HSE06 predicts that F on S's site in 6H-ZnS [P63mc] (site 2b at 1/3 2/3 0.29) has a (+/-) thermodynamic transition level above the valence band edge of 2.62 eV and a (+/-) thermodynamic transition level below the conduction band edge of 0.77 eV.
HSE06 predicts that the (010) face of monoclinic calcium hafnium oxide (Ca4Hf4O11) [Pm] (terminated by 2 O, with 2 Hf, 2 O and Ca2O2 beneath, from the bulk band edges) has an electron affinity of 1.13 eV.
HSE06 gives a random alloy of Cu2CdSnTe2.5S1.5 [I-42m] a theoretical VBM–CBM gap of 0.72 eV.
HSE06 gives a configurationally random alloy of Cu2Cd0.667Zn0.333GeSe4 [I-42m] a theoretical band gap including spin-orbit coupling of 0.79 eV and a theoretical band gap bowing parameter of -0.04 eV.
r2SCAN predicts that a configurationally random alloy of Ca(Lu0.25Al0.75)2O4 [Pnma] has a mean nearest-neighbour Lu–O distance of 2.18 angstrom and a mean nearest-neighbour Al–O distance of 1.96 angstrom.
HSE06 gives the (100) face of monoclinic Mg2Si2As3P [C2] (terminated by a half layer of As, with MgSi beneath, from the bulk band edges) an electron affinity of 3.99 eV.
r2SCAN+rVV10 predicts that monoclinic francium iron phosphide (FrFeP) [C2/m] has an exfoliation energy per unit area of 16.6 meV/Å^2, an E_exf of 43 meV atom⁻¹, a monolayer density of states at the Fermi level of 0.71 per eV per atom, a work function of the layer of 2.32 eV and a layer height h from lowest to highest nucleus of 6.77 angstrom.
r2SCAN gives the (10-10) surface of YbAgSi [P-62m] (ending in Ag over Si and, on the other side, ending in YbAgSi over Ag) an average surface energy of the two slab faces of 1.32 J/m^2 and a half the trace of the mean surface stress tensor (tensile positive) of 0.4 N/m.
HSE06 predicts that W(i) diffusion in monoclinic indium gallium zinc oxide (InGaZnO4) [P2/m] (ordered crystalline, 4+ charge state) (remark: In r2SCAN a form with the displaced host atom further from the guest, or the host further rearranged, lies up to 0.8 eV below the lowest compact form) has an energy barrier for migration along [0 1 0] of 1.16 eV.
r2SCAN with HSE06 band edges predicts that N replacing Te (NTe) in monoclinic ZnCu2SiTe2S2 [C2] (under the most favorable growth conditions for the defect) has an E_form (E_F at midgap) of 2.73 eV.
r2SCAN gives a configurationally random alloy of B0.933Ga0.067P [P63mc] a mean nearest-neighbour B–P distance of 1.98 angstrom and a mean nearest-neighbour Ga–P distance of 2.22 angstrom.
PBE0 gives Sr on Hf's site next to Ti on Hf's site in HfO2 [Pca21] (remark: the host may rearrange around Sr_Hf–Ti_Hf(0)) a complex binding energy (positive means attraction) for (Sr(Hf)-Ti(Hf))^0 formed from Sr(Hf)^0 + Ti(Hf)^0 of 0.74 eV.
r2SCAN predicts that the (001) face of tetragonal intermetallic La2NiGa10 [I4/mmm] (terminated by a half layer of Ga, with Ga and La beneath) has a vacuum work function of 4.13 eV.
r2SCAN+rVV10 with HSE06 band edges predicts that Y on the Au site (YAu) in rhombohedral yttrium gold sulfide (YAuS2) [R-3m] (under the most favorable growth conditions for the defect) (remark: further charges may be stable) has an E_form (E_F at midgap) of 2.67 eV.
r2SCAN+rVV10 with HSE06 band edges gives Mg replacing Cu (MgCu) in orthorhombic CuYBaTe2Se [Cmcm] (under the most favorable growth conditions for the defect) a defect formation energy of the +1 charge state for E_F at the valence band edge of -0.10 eV and a defect formation energy of the 0 charge state for E_F at the valence band edge of 1.14 eV.
r2SCAN with HSE06 band edges gives F replacing O (FO) in CaSiO3-walstromite (site multiplicity 2, Wyckoff letter i, coordinates 0.45, 0.69, 0.86) a (+/-) thermodynamic transition level above the valence band edge of 4.39 eV and a (+/-) thermodynamic transition level below the conduction band edge of 2.21 eV.
HSE06 gives C replacing O (CO) in rhombohedral Sc6TeO12 [R-3] (18f (0.03, 0.19, 0.88)) a (-/2-) thermodynamic transition level above the valence band edge of 3.62 eV and a (-/2-) thermodynamic transition level below the conduction band edge of 1.78 eV.
HSE06 gives a configurationally random alloy of Zr(S0.7435O0.2565)2 [P-3m1] a theoretical VBM–CBM gap of 2.20 eV.
HSE06 gives the (100) face of tetragonal lanthanum molybdenum nitride (La3MoN5) [I4/mcm] (La-terminated, with 2 N beneath, from the bulk band edges) an electron affinity of 0.62 eV.
r2SCAN gives MnCo [Pm-3m] a magnetization of 2.05 T and a DOS spin polarization at E_F of 85 %.
HSE06 predicts that the (116) face of tetragonal Ga2CuAsTe2 [I-4m2] (Ga2CuAsTe2-terminated, with Ga2CuAsTe2 beneath, from the bulk band edges) has an electron affinity of 4.10 eV.
r2SCAN+rVV10 with HSE06 band edges gives Se vacancy in W2MoSe6 [P-6m2] (site 2h at 1/3 2/3 0.41) (remark: further charges may be stable) a (0/-) thermodynamic transition level above the valence band edge of 1.31 eV and a (0/-) thermodynamic transition level below the conduction band edge of 0.23 eV.
DD-RSH-CAM predicts that Li on Mg's site in karrooite (MgTi2O5) [Cmcm] (remark: further charges may be stable) has a (+/-) thermodynamic transition level above the valence band edge of 1.89 eV and a (+/-) thermodynamic transition level below the conduction band edge of 4.04 eV.
r2SCAN with HSE06 band edges predicts that rhombohedral silver bismuth sulfide (AgBiS2) [R-3m] has an n-type pinning energy below the conduction band minimum of 0.51 eV.